Calculated properties

Crystal	Space group	System	Functional	Remark	Result
HfNb₃In₂	P1, no. 1	biaxially strained by -2% in the (001) plane	GGA-PBEsol	-	density of states within about 0.4 eV of the Fermi level 0.752 states/eV per atom; energy relative to the unstrained cell 10.95 meV/atom; mean in-plane stress, positive in tension -4.835 GPa
GaAl₅As₄Sb₂	P3m1, no. 156	-	GGA-PBEsol	-	formation energy -0.27 eV per atom
V₂MnAl	P4₂/mmc, no. 131	-	r²SCAN	-	reflectance at 589 nm 65.08 %; refractive index at 589 nm 3.866; extinction coefficient at 589 nm 4.539; refractive index at 193 nm 1.392; extinction coefficient at 193 nm 1.922
Cs2CdAsH	P21/m	-	PET-OMat-S (machine-learned potential)	without LO-TO splitting	highest zone-center phonon 1092 cm⁻¹
Li₂CeN₂	P3̄m1, no. 164	-	r2SCAN+D4	-	hole mass (harmonic mean over directions) 0.994 m_e
Sc₂RuCu	Fm3̄m, no. 225	-	r²SCAN	-	density 6.358 g/cm³; mean distance to the nearest neighbour 2.784 Å; lattice constant a 6.431 Å; mean distance from the Cu site to its 8 nearest neighbours 2.784 Å
Pt₄Au₂Ag₃	C2/m, no. 12	-	EAM (force field)	without LO-TO splitting	highest zone-center phonon 185 cm⁻¹
MgPb₃S₄	C2/m, no. 12	-	GGA-PBEsol	-	volume 23.7 Å³ per atom